First-principles data

compound, symmetry, system, method, result
Zn₂Pd₈S, Immm, -, r²SCAN, reflectance (450 nm) 52 %; reflectance (550 nm) 58 %; reflectance (633 nm) 58 %; reflectance (650 nm) 58 %
Al₃Ti₂Zr, Cmmm, -, r²SCAN, states at the Fermi level 0.48 per eV per atom
Bi₅InCa₂, Cmmm, -, r2SCAN+rVV10, plasma frequency 5.83 eV; rms Fermi velocity 8.64 ×10⁵ m/s; resistivity times mean free path 13.5 ×10⁻¹⁶ Ω m²; lowest plasma frequency 5.56 eV; highest plasma frequency 6.11 eV; resistivity times mean free path along best axis 13.1 ×10⁻¹⁶ Ω m²
HfGa₅Y₃O₁₄, P321, -, HSE, calculated band gap 5.51 eV
Tl2AgNpBr8, P2/m, 237Np Mössbauer spectrum, r²SCAN, isomer shift against NpAl2 (Np) -1 mm/s
NaVS₂O₈, C2/m, -, r2SCAN+U, field gradient Vzz (Na) -0.97 ×10²¹ V/m²; field gradient's asymmetry (Na) 0.63; quadrupole coupling size (Na) 2.43 MHz; highest NQR line (Na) 1.29 MHz; field gradient Vzz (V) 7.40 ×10²¹ V/m²; field gradient's asymmetry (V) 0.91
PaLiCsS₃, Cmcm, -, r2SCAN+rVV10, electron density of states mass 12 m_e; effective density of conduction states at 300 K 1.1e+21 per cm³; distance to the next conduction band of its spin 0.00 eV; hole density of states mass 25 m_e; effective density of valence states at 300 K 3.1e+21 per cm³; distance to the next valence band of its spin 0.00 eV
Al₄V₈C₃N, P3̄m1, -, r²SCAN, mean interband ε2 from 800 to 2500 nm 25
Pd8As2P, C2/m, -, r²SCAN, mean Bader charge (Pd) -0.04 e; mean Bader charge (As) 0.15 e; mean Bader charge (P) 0.03 e
AgPd₅As₂, Immm, -, r²SCAN, elastic constant (C11) 142 GPa; elastic constant (C12) 115 GPa; elastic constant (C13) 116 GPa; elastic constant (C22) 149 GPa; elastic constant (C23) 130 GPa; elastic constant (C33) 192 GPa
RhHfP, Pnma, -, r²SCAN, states at Fermi level with spin-orbit coupling 0.07 per eV per atom; cohesive energy with spin-orbit coupling 6.20 eV/atom
Ru₆Th₂C₅, P4/mbm, -, r²SCAN, "electrons per atom (filled shells, C 2p) 3.1; band centre from the Fermi level (filled shells, C 2p) -5.31 eV"
Na₂CuV₂O₄F₆·2H₂O, P2₁/c, -, r²SCAN, elastic constant (C11) 120 GPa; elastic constant (C12) 35.3 GPa; elastic constant (C13) 26.8 GPa; elastic constant (C22) 85.6 GPa; elastic constant (C23) 33.8 GPa; elastic constant (C33) 61.1 GPa
CoLi₂Rb₂O₄, P1̄, -, r2SCAN+U, "electrons per atom (filled shells, Rb 4p) 5.9; band centre from the valence band top (filled shells, Rb 4p) -9.93 eV; electrons per atom (filled shells, Co 3d) 6.7; band centre from the valence band top (filled shells, Co 3d) -4.89 eV; electrons per atom (filled shells, O 2p) 5.2; band centre from the valence band top (filled shells, O 2p) -1.78 eV"
InIr₄La₂Ge₃, P4̄m2, -, r²SCAN, "electrons per atom (filled shells, In 5s) 1.1; band centre from the Fermi level (filled shells, In 5s) -6.30 eV; electrons per atom (filled shells, In 5p) 2.0; band centre from the Fermi level (filled shells, In 5p) -3.98 eV; electrons per atom (filled shells, Ge 4s) 1.4; band centre from the Fermi level (filled shells, Ge 4s) -9.39 eV"
Ca₃Tl₂F₈, C2/m, -, r2SCAN + SOC, valence spin splitting 0.00 meV; valence spin splitting coefficient α 0.00 eV Å; conduction spin splitting 0.00 meV; conduction spin splitting coefficient α 0.00 eV Å
Na₂CN₂, C2/m, -, r²SCAN, bulk modulus 48 GPa
Fe₃RbP₃O₈F₆, C2/c, -, r2SCAN+U, largest spin moment within a sphere 3.45 μB; mean spin splitting in the top 1 eV of filled states 0.005 eV; mean spin splitting in the bottom 1 eV of empty states 0.010 eV; best other order less best altermagnet 0.1 meV per magnetic atom
V₂Nb₃B₆, Cmmm, -, r²SCAN, interband ε2 (3 eV) 16; interband ε2 (5 eV) 12
Nd3Co3Ga, Cmcm, -, r²SCAN, states at the Fermi level 0.69 per eV per atom
PtGa8O8, Fm-3m, -, r2SCAN + SOC, r2SCAN gap with the coupling 2.08 eV
NiLaO₃, I4/mcm, -, HSE, sizes of the largest moments within atomic spheres (Ni) 1.18 μB
KSbH₂Br₈, P1̄, -, r2SCAN+rVV10, electron mass (at 3° from [011]) 0.59 m_e; electron mass (at 13° from [110]) 1.4 m_e; electron mass (at 8° from [1−11]) 2.5 m_e
Mn₃MgI₈, R3̄m, -, r2SCAN+U+rVV10, mean Bader basin volume (Mg) 6.5 Å³; mean Bader basin volume (Mn) 13.5 Å³; mean Bader basin volume (I) 45.1 Å³
Ta₂NiMg₂O₈, C2/c, -, r2SCAN+U, log moment slope with log volume -0.03; hydrostatic bulk modulus 158 GPa
Ag₂LaO₄, I4₁/a, -, r²SCAN, mean Bader basin volume (La) 17.7 Å³; mean Bader basin volume (Ag) 14.7 Å³; mean Bader basin volume (O) 12.4 Å³
KSi2O3N, P6322, -, r²SCAN, energy above hull 14 meV/atom; cohesive energy 5.76 eV/atom; density 2.71 g/cm³
SrAg2GeSeS3, P1, -, r²SCAN, shear modulus 16.9 GPa; Young's modulus 44.9 GPa; Poisson ratio 0.33; density 4.89 g/cm³; hydrostatic bulk modulus 41.5 GPa; universal anisotropy index 0.61
InLaTeO₆, P312, -, r²SCAN, mean Bader charge (La) 2.31 e; mean Bader charge (In) 1.98 e; mean Bader charge (Te) 3.43 e; mean Bader charge (O) -1.29 e
Ir₆CoFe, P4/mmm, -, r²SCAN, volume 13.7 Å³/atom
Y2AlSi2, Immm, -, r²SCAN, mean interband ε2 from 800 to 2500 nm 19
Ca2Ir2Ge2C, C2/m, -, r²SCAN, absorption of a small sphere in water (400 to 700 nm) 16 μm²/μm³; absorption of a small sphere in water (700 to 1350 nm) 7.7 μm²/μm³